At the DFT (PBEsol) level, β-TeO3 shows a median energy of the optical transitions of 6.386 eV.
According to DFT (PBEsol), a sheet of NbPo2H (space group R3m) (2 ML) has a theoretical smallest direct gap of 1.294 eV.
At the MS-B86bl level, the (100) surface of MnNiP (space group P4/nmm) (8.4 Å film) (remark: doubtful: it includes the strain energy of another functional's geometry) shows a surface energy of 1.30 J/m².
At the HSE06 hybrid DFT level, ordered LaNiGe0.5Si0.5 (space group P-6m2) shows a density of states within about 0.4 eV of the Fermi level of 0.626 states/eV per atom.
According to r2SCAN meta-GGA, ordered PdIn0.5Al0.5 (space group P4/mmm) has a lattice constant a of 3.068 Å, a lattice constant c of 6.730 Å, a density of 9.297 g/cm³, a mean distance to the nearest neighbour of 2.683 Å and a shortest distance between two atoms of 2.616 Å.
At the r2SCAN meta-GGA level, P replacing Bi in Hf6VBi2 (space group P31m) (substituted fraction x = 1/6) shows a substitution energy of -1.75 eV.
According to DFT (PBEsol), Rh replacing Ru in hexagonal perovskite Ba3LaRu2O9 (substituted fraction x = 1/4) has a density of states within about 0.4 eV of the Fermi level of 0.367 states/eV per atom, a spin polarisation near the Fermi level of -31.98 %, a net spin moment of the cell of 4.99 μB and a largest spin moment on one atom of 0.930 μB.
At the mTASK level, a neutral Ti vacancy in natisite-type Na2TiGeO5 (36 atoms/cell) (remark: doubtful: differences from other cells or methods may come from unequal k-meshes, smearings or other settings) shows a largest spin moment on one atom of 1.529 μB.
According to optB88-vdW, CuAsO4 (space group I41md) has a formation energy of -0.79 eV per atom.
At the optB88-vdW level, a neutral Hf vacancy (14-fold site) in Hf6IrSb2 (space group P31m) (27-atom cell, from the pure elements) (remark: doubtful: it includes the strain energy of another functional's geometry) shows a formation energy of 2.39 eV.
According to DFT-LDA, a (010) film of CaO3 (ca. 9 Å thick) has an ionization energy of 5.23 eV.
According to HSE06 hybrid DFT, a neutral native As interstitial in Ta3As (space group P1) (32-atom cell, As-rich growth conditions) (remark: doubtful: it includes the strain energy of another functional's geometry) has a formation energy of 3.66 eV.
At the r2SCAN meta-GGA level, the (010) surface of Sr3InAlSi2 (space group Imm2) (7.2 Å film) shows a mean distance to the nearest neighbour of 2.869 Å, a distance between the film's outermost nuclei of 5.544 Å and a shortest distance between two atoms of 2.474 Å.
At the r2SCAN meta-GGA level, Te replacing I in SrAcO2I (space group I4mm) (substituted fraction x = 1/5) shows a lattice constant a of 4.321 Å, a lattice constant c of 13.67 Å, a mean distance from the doped site to its 22 nearest neighbours of 4.065 Å and a change in volume per atom of -1.125 %.
According to r2SCAN meta-GGA, MnFeNiGa (space group F-43m) has a density of states within about 0.4 eV of the Fermi level of 0.638 states/eV per atom, a spin polarisation near the Fermi level of 52.77 % and a largest spin moment on one atom of 3.181 μB.
According to WC, NbCoNiAl (space group F-43m) has a density of states within about 0.4 eV of the Fermi level of 0.912 states/eV per atom, a spin polarisation near the Fermi level of -18.00 % and a largest spin moment on one atom of 0.500 μB.
At the r2SCAN meta-GGA level, a neutral Au vacancy in AuAg2In (space group P4/mmm) (32-atom cell) shows a density of states within about 0.4 eV of the Fermi level of 0.308 states/eV per atom.
At the r2SCAN+SOC level, Ge3C2 (110) (space group Imm2) (film thickness 8.1 Å) shows an electron affinity of 4.60 eV.
At the SevenNet-0 (machine-learned potential) level, ordered Sr1.5Ca0.5Al2O5 (space group P1) shows a formation energy of -2.99 eV per atom.
At the DFT (PBEsol) level, CaY4Rh5 (110) (space group P4/mmm) (film thickness 9.6 Å) shows a work function of 3.57 eV.
According to rVV10, Ga substituting for Sn (site 2 of 2) in NbMoSn2S8 (space group Pmm2) (1 in 4) has a density of states within about 0.4 eV of the Fermi level of 0.584 states/eV per atom.
According to r2SCAN meta-GGA, a neutral O vacancy in Ba2CuO2F2 (space group I4/mmm) (35 atoms/cell) has a mean outward shift of the defect site's first shell of neighbours of -0.036 Å and a largest shift of a host atom of 0.186 Å.
According to r2SCAN meta-GGA, Sr5Ca (space group P4/mmm) has a formation energy of 0.01 eV per atom.
According to MACE-MPA-0 (machine-learned potential), the (100) surface of LaNiGe (space group P4/nmm) (4.2 Å film) has a surface energy of 0.87 J/m².
According to HSE12, Ra2MgF6 (100) (space group I4/mmm) (film thickness 6.1 Å) has an electron affinity of 1.51 eV.
At the r2SCAN meta-GGA level, Zr4Ir4FeCoNi2Al4 (space group I-42m) shows a density of states within about 0.4 eV of the Fermi level of 0.450 states/eV per atom, a spin polarisation near the Fermi level of 21.20 % and a largest spin moment on one atom of 1.419 μB.
According to MACE-MPA-0 (machine-learned potential), Ga substituting for Si in Sc3Zn4Si2 (space group P31m) (1 in 6) has a substitution energy of 0.28 eV.
According to DFT (PBEsol), Ta6W (space group C2/m) has a theoretical band gap of 0.00 eV.
According to HSE06 hybrid DFT, Rh8Cu (110) (space group I4/mmm) (film thickness 11.3 Å) has a theoretical band gap of 0.00 eV.
At the PET-MAD-S 1.6 (machine-learned potential) level, Ag4Sn (space group I4/m) shows an elastic constant C44 of 21.43 GPa, a Poisson's ratio (Hill average) of 0.407, a longitudinal speed of sound in a polycrystal of 3.138 km/s, a transverse speed of sound in a polycrystal of 1.243 km/s and an elastic Debye temperature of 158.0 K.
At the SevenNet-0+D3(BJ) (machine-learned potential) level, Zr3S2Se4 (space group C2/m) shows a shear modulus (Hill average) of 17.59 GPa, a Young's modulus (Hill average) of 44.11 GPa and a Poisson's ratio (Hill average) of 0.253.
According to SOGGA, a neutral In vacancy in Ag12In6Sn (space group R-3) (38 atoms/cell) has a density of states within about 0.4 eV of the Fermi level of 0.348 states/eV per atom.